| compound | space group | functional | result |
|---|---|---|---|
| LiFe2Be3 | P6_3/mmc, #194 | DFT-PBE | density 4.40 g/cm³; energy above competing phases 199 meV/atom; cohesive energy 3.78 eV/atom; states at Fermi level 0.40 per eV per atom |
| CuMnS2 | I-42d | DFT-PBE | formation energy -0.43 eV per atom |